Simulation summary

r2SCAN+rVV10 run on Ge₄S₃Se (space group P1̄), Sb incorporated on the Se sublattice, an ordered alloy finished: Bader charge of the Sb atom in charge state 0 = -0.10 e, Bader charge of the Sb atom in charge state -1 = -0.23 e
r2SCAN meta-GGA run on substitutional Ge_(1−x)O_x (Fd-3m, x = 3.12%, [O] = 1.4×10²¹ cm⁻³), periodic array of neutral dopants, at the undoped r2SCAN lattice, site symmetry mm2, no spin-orbit coupling, conduction band edge taken at L (remark: not checked against measurements; the host is distorted throughout the cell; another form is close in energy, and other methods may prefer it; its carriers are neither clearly free nor bound; the valence band edge is ill-defined) finished: energy of the lowest VBM-derived level in the doped crystal relative to the undoped VBM = -0.497 eV, spectral weight of the lowest VBM-derived level = 11 %, shift of the second-lowest VBM sublevel (doped − undoped) = -0.377 eV, spectral weight carried by the second-lowest component of the split valence band maximum = 25 %, ΔE on doping of the third-lowest level into which the VB edge splits = -0.012 eV, spectral weight of the third-lowest level into which the valence band edge splits = 21 %
rev-vdW-DF2 run on Hf(HCl)Cp(NH)Cl2 adsorbed on Hf/N-terminated HfN(100) (remark: this method missed its lab check; an adsorbate's ring lies on the surface, and has nearly left its metal; some starts fell apart, so it may be short-lived) finished: E_form (ref. Hf(s), CH₄(g), HCl(g), NH₃(g), H₂(g)) = -2.56 eV
transition-state theory on r2SCAN+rVV10 run on x = 1.5 composition of a-SiOₓ modeled by Si₄₄O₆₆, one Ar atom, at one cell's bottleneck, in a ring of 7 Si and 5 O atoms, centred 1.96 Å from the nearest atom of the undisturbed glass, closest contact Ar to O 2.54 Å (remark: not checked against measurements; the glass is a bond-switching model; uncertain by an order of magnitude or more; a real film may be far more permeable) finished: log10(P in mol/m/s/Pa) for the given cell, dilute-gas regime, 25 °C = -41.9, log10(P in mol/m/s/Pa) for the given cell, dilute-gas regime, 200 °C = -31.7, log10(P in mol/m/s/Pa) for the given cell, dilute-gas regime, 400 °C = -26.5, log10(P in mol/m/s/Pa) for the given cell, dilute-gas regime, 900 °C = -21.2